formula; space group; case; theory; result
Cd2SeTe; R3m; on the lattice of Hg2SeTe; HSE06; computed energy band gap 1.0 eV
CaB4O7; Cmcm; +2.4% biaxial strain parallel to (001); HSE06; computed energy band gap 8.5 eV
Ti2Ni3Cu3; R32; -; EAM (force field); incompressibility 106 GPa
Bi2YInO6; Pc; +1.2% biaxial strain parallel to (001); r2SCAN; cell volume per atom 15 Å^3/atom